When a Si dangling bond (backed by three Si, a centre of the Pb family) with added O near the interface of interface between SiO2 and Si(001) in model 3 (Si side of interface 1, d = 0.9 Å) is calculated with HISS (remark: one site in one model; a lower structure may be missing; the passivant also bonds to other atoms; includes a wider rearrangement of the stack; its rebonding leaves an atom further out short of a bond; the same calculation in HSE06 missed its lab check), the +1/0 CTL with respect to the VBM of Si is 0.38 eV.